Computed values

amorphous InGaZnO4 (cooled at 3 K/ps), O atom (bonded to 1 In, 1 Ga and 1 Zn; 2.76 Å from the defect) at an O vacancy holding two H (charge 0; as two H on metals; the missing O was bonded to 1 In, 1 Ga and 2 Zn; nearest metals Ga at 1.9 Å, Zn at 2.2 Å, In at 2.4 Å, Zn at 2.5 Å and Ga at 3.5 Å) / HSE06 on r2SCAN geometries (remark: such values missed their lab check; a learned potential made the glass) / oxygen-17 quadrupolar coupling C_Q 5.54 MHz